Computed values

[r2SCAN with semicore states] amorphous InGaZnO_x (In/Ga/Zn molar ratio 5/1/6), Zn atom (bonded to 4 O at 1.92 to 2.11 Å), defect-free quenched configuration #5 (remark: such values missed their lab check; a learned potential made the glass): ⁶⁷Zn C_Q = 32.0 MHz
[HSE06 on r2SCAN geometries] amorphous InGaZnO_x (In/Ga/Zn molar ratio 1/1/4), Zn atom (bonded to 4 O; 3.28 Å from the defect) at an O vacancy holding one H (charge +1; as H on metal; the missing O was bonded to 1 Ga and 2 Zn; nearest metals Ga at 1.8 Å, Zn at 2.1 Å, Zn at 2.8 Å, Zn at 3.2 Å and Zn at 3.3 Å) (remark: such values missed their lab check; a learned potential made the glass): ⁶⁷Zn C_Q = -16.9 MHz
[LAK on r2SCAN geometries] amorphous Ga-Zn-O with Ga:Zn = 1:2, Zn atom (bonded to 4 O at 1.91 to 2.03 Å), defect-free quenched configuration #6 (remark: such values missed their lab check; a learned potential made the glass; the sign means little, as η is near 1): ⁶⁷Zn C_Q = 16.8 MHz
[DFT (r2SCAN)] low-density a-InGaZnO₄ (ρ = 4.75 g/cm³), Zn atom (with a share of the trapped electrons; neighbours O at 1.97, 2.06 and 2.10 Å; nearest metal Ga at 2.45 Å; 2.72 Å from the defect) at interstitial H (charge -1; as a hydroxyl; nearest metals Zn at 2.6 Å, Zn at 2.7 Å, In at 3.0 Å, Ga at 3.5 Å and In at 3.8 Å) (remark: such values missed their lab check; a learned potential made the glass; the structure isn't a minimum in HSE06; metals trap two of the electrons, and in HSE06 such forms are almost never as stable as charge +1; includes a lasting rearrangement of the glass): ⁶⁷Zn C_Q = 24.0 MHz, EFG asymmetry parameter η = 0.70
[LAK on r2SCAN geometries] amorphous In-Zn-O with In:Zn = 1:2, Zn atom (bonded to 4 O; 2.50 Å from the defect) at interstitial H (charge -1; as a hydroxyl; nearest metals Zn at 2.5 Å, Zn at 2.5 Å, In at 2.7 Å, In at 2.9 Å and Zn at 3.0 Å) (remark: such values missed their lab check; a learned potential made the glass; it may ionize in a larger cell; metals trap two of the electrons, and in HSE06 such forms are almost never as stable as charge +1; includes a lasting rearrangement of the glass): ⁶⁷Zn C_Q = 18.1 MHz
[DFT (r2SCAN)] amorphous Ga-Zn-O with Ga:Zn = 2:1, Zn atom (neighbours O at 1.93, 1.93, 2.05 and 2.25 Å; nearest metal Ga at 3.03 Å; 3.75 Å from the defect) at interstitial H (charge +1; as a hydroxyl; nearest metals Ga at 2.5 Å, Ga at 2.6 Å, Ga at 2.7 Å, Zn at 2.9 Å and Ga at 2.9 Å) (remark: such values missed their lab check; a learned potential made the glass; includes a lasting rearrangement of the glass; the sign means little, as η is near 1): ⁶⁷Zn C_Q = -29.2 MHz, EFG asymmetry parameter η = 0.99
[r2SCAN with semicore states] amorphous In-Zn oxide (In:Zn = 2:1), Zn atom (bonded to 5 O at 1.95 to 2.36 Å), defect-free, quenched sample 5 (remark: such values missed their lab check; a learned potential made the glass): ⁶⁷Zn C_Q = -16.6 MHz
[DFT (r2SCAN)] amorphous In-Zn-O with In:Zn = 1:3, Zn atom (bonded to 4 O; 2.85 Å from the defect) at an O vacancy holding one H (charge +1; as H on metal; the missing O was bonded to 1 In and 3 Zn; nearest metals Zn at 1.8 Å, In at 2.1 Å, Zn at 2.5 Å, Zn at 2.6 Å and Zn at 2.9 Å) (remark: such values missed their lab check; a learned potential made the glass): ⁶⁷Zn C_Q = 30.5 MHz, EFG asymmetry parameter η = 0.10
[DFT (r2SCAN)] amorphous In-Ga-Zn oxide (In:Ga:Zn = 1:4:1), Zn atom (bonded to 5 O; 3.99 Å from the defect) at an O vacancy (charge 0; the missing O was bonded to 3 Ga and 1 Zn; nearest metals Ga at 1.4 Å, Ga at 1.8 Å, Ga at 2.4 Å, Zn at 2.5 Å and Ga at 3.7 Å) (remark: such values missed their lab check; a learned potential made the glass): ⁶⁷Zn C_Q = 16.1 MHz, EFG asymmetry parameter η = 0.85
[LAK on r2SCAN geometries] amorphous In-Zn-O with In:Zn = 1:5, Zn atom (bonded to 4 O at 1.95 to 1.98 Å), defect-free quenched configuration #6 (remark: such values missed their lab check; a learned potential made the glass): ⁶⁷Zn C_Q = 8.3 MHz
[LAK on r2SCAN geometries] amorphous Ga-Zn-O with Ga:Zn = 1:1, Zn atom (bonded to 4 O; 3.64 Å from the defect) at an O vacancy holding one H (charge +1; as H on metal; the missing O was bonded to 1 Ga and 3 Zn; nearest metals Zn at 1.7 Å, Zn at 2.0 Å, Ga at 2.1 Å, Zn at 2.9 Å and Ga at 3.4 Å) (remark: such values missed their lab check; a learned potential made the glass; the sign means little, as η is near 1): ⁶⁷Zn C_Q = 28.5 MHz
[DFT (r2SCAN)] amorphous InGaZnO_x (In/Ga/Zn molar ratio 1/3/6), Zn atom (bonded to 4 O; 3.60 Å from the defect) at an O vacancy (charge 0; the missing O was bonded to 2 Ga and 1 Zn; nearest metals Ga at 1.0 Å, Ga at 2.0 Å, Zn at 2.4 Å, Zn at 3.1 Å and Zn at 3.6 Å) (remark: such values missed their lab check; a learned potential made the glass; the sign means little, as η is near 1): ⁶⁷Zn C_Q = 16.4 MHz, EFG asymmetry parameter η = 0.94
[HSE06 on r2SCAN geometries] amorphous InGaZnO_x (In/Ga/Zn molar ratio 2/1/2), Zn atom (bonded to 4 O; 3.75 Å from the defect) at an O vacancy holding one H (charge -1; as H on metal; the missing O was bonded to 3 In and 1 Zn; nearest metals In at 1.8 Å, In at 2.2 Å, Zn at 2.2 Å, In at 2.3 Å and Zn at 3.7 Å) (remark: such values missed their lab check; a learned potential made the glass; it may ionize in a larger cell; metals trap two of the electrons, and in HSE06 such forms are almost never as stable as charge +1): ⁶⁷Zn C_Q = -22.1 MHz
[DFT (r2SCAN)] amorphous Ga-Zn-O with Ga:Zn = 1:5, Zn atom (with a share of the trapped electrons; neighbours O at 1.95, 2.01 and 2.09 Å; nearest metal Ga at 2.54 Å; 1.67 Å from the defect) at an O vacancy with one H 2.1 Å away (charge -1; as H on metal; the missing O was bonded to 1 Ga and 2 Zn; the metals nearest to the vacant site are Ga at 1.4 Å, Zn at 1.7 Å, Zn at 1.7 Å, Zn at 2.9 Å and Ga at 3.2 Å) (remark: such values missed their lab check; a learned potential made the glass; metals trap two of the electrons, and in HSE06 such forms are almost never as stable as charge +1): ⁶⁷Zn C_Q = -15.6 MHz, EFG asymmetry parameter η = 0.85
[DFT (r2SCAN)] amorphous InGaZnO_x (In/Ga/Zn molar ratio 5/1/3), Zn atom (bonded to 4 O; 2.58 Å from the defect) at interstitial H (charge -1; as a hydroxyl; nearest metals Zn at 2.6 Å, In at 2.6 Å, Ga at 2.6 Å, Zn at 2.6 Å and Ga at 2.7 Å) (remark: such values missed their lab check; a learned potential made the glass; it may ionize in a larger cell; metals trap two of the electrons, and in HSE06 such forms are almost never as stable as charge +1; includes a lasting rearrangement of the glass): ⁶⁷Zn C_Q = 14.3 MHz, EFG asymmetry parameter η = 0.49
[HSE06 on r2SCAN geometries] amorphous InGaZnO_x (In/Ga/Zn molar ratio 4/1/1), Zn atom (bonded to 4 O; 3.85 Å from the defect) at interstitial H (charge -1; as H on metal; nearest metals In at 1.8 Å, Zn at 2.0 Å, In at 2.6 Å, Ga at 3.0 Å and Ga at 3.2 Å) (remark: such values missed their lab check; a learned potential made the glass; usually not the lowest form at this charge): ⁶⁷Zn C_Q = 23.8 MHz
[DFT (r2SCAN)] amorphous In-Ga-Zn oxide (In:Ga:Zn = 2:3:1), Zn atom (bonded to 4 O; 3.35 Å from the defect) at an O vacancy with one H 5.5 Å away (charge +1; as H on metal; the missing O was bonded to 1 In and 2 Ga; the metals nearest to the vacant site are Ga at 1.8 Å, Ga at 2.1 Å, In at 2.3 Å, Ga at 2.8 Å and Ga at 3.3 Å) (remark: such values missed their lab check; a learned potential made the glass): ⁶⁷Zn C_Q = -21.9 MHz, EFG asymmetry parameter η = 0.89
[DFT (r2SCAN)] amorphous In-Zn-O with In:Zn = 1:1, Zn atom (bonded to 4 O; 3.46 Å from the defect) at an O vacancy (charge 0; the missing O was bonded to 1 In and 2 Zn; nearest metals Zn at 1.7 Å, In at 1.8 Å, Zn at 2.3 Å, Zn at 3.4 Å and Zn at 3.5 Å) (remark: such values missed their lab check; a learned potential made the glass; the structure isn't a minimum in HSE06): ⁶⁷Zn C_Q = 33.4 MHz, EFG asymmetry parameter η = 0.60